Computed values

The Li interstitial in Cr1 O3 [Ama2] was studied in HSE06 (remark: further charges may be stable), where its (+/0) CTL above the VBM equals 2.41 eV and its (+/0) CTL below the CBM equals 1.00 eV. Within r²SCAN+U, a (130)-oriented Ca1 Fe3 O5 surface [Cmcm] (CaO termination above 2 O) is found to have a surface energy per unit area of 0.92 J/m^2. Within HSE06, an Al dopant on a Si site in O7 P2 Si1 [P6<sub>3</sub>/m] (remark: further charges may be stable) is found to have a (0/−) CTL above the VBM of 0.84 eV and a (0/−) CTL below the CBM of 7.35 eV. Within r²SCAN with HSE06 band edges, Sb vacancy in alpha-AgSbS2 [C2/c] (in the growth that favours it most) (remark: further charges may be stable) is found to have a formation energy (E<sub>F</sub> = E<sub>g</sub>/2) of 0.94 eV.